Simulation summary

Formula & System & Method & Remark & Result \\
\hline
W(110) (clean surface) & reaction C4H7O* → C3H7* + CO* at a full inhibitor layer of butanoic acid (bound by nPrCOOH → C4H7O* + O* + ½ H2; 4.0 per nm²), 1.48 nm² supercell & transition-state theory on optB88-vdW//r²SCAN+rVV10 & r2SCAN+rVV10 missed its lab check on layers' densities and losses; faster ways of decomposing weren't searched; the product can fall back, so it assumes a further step that takes 1 s; the products may lie far above their lowest places; with estimated vibrations & base-10 logarithm of the per-site net rate in s⁻¹ at 150 °C, assuming no competing reactions -19.1; base-10 logarithm of the per-site net rate in s⁻¹ at 250 °C, assuming no competing reactions -15.5 \\
hydroxylated (-111) surface of monoclinic HfO2 with terminal and bridging OH coverages of 2.3 and 2.3 nm⁻², respectively & reaction O-[C3H9Si]* + Ru(EtCp)2 → O-Ru(EtCp)* + [C3H9Si]EtCp (Ru(EtCp)2 = bis(ethylcyclopentadienyl)ruthenium) at a full inhibitor layer of (dimethylamino)trimethylsilane (bound by SiMe3(NMe2) + H* → SiC3H9* + C2H7N; 3.1 per nm²), in-plane cell area 1.31 nm², pressure of the gas 10 Pa & transition-state theory on rev-vdW-DF2//r²SCAN+rVV10 & not checked against measurements; crowded by its periodic images; from a constrained structure, not a true saddle; the final products' energy is unknown; with estimated vibrations & base-10 logarithm of the per-site net rate in s⁻¹ at 150 °C, assuming no competing reactions -66.0; base-10 logarithm of the per-site net rate in s⁻¹ at 250 °C, assuming no competing reactions -53.6; base-10 logarithm of the per-site net rate in s⁻¹ at 350 °C, assuming no competing reactions -45.2 \\